RPBE on rescaled r2SCAN geometries gives the W-H pair (W on Cu's site and interstitial H) in Cu (Fm-3m) (108-site supercell, 1.88 Å apart, sharing 4 host neighbours, H beside 5 Cu) (remark: not checked against measurements) an Eb (positive if bound) of 0.198 eV.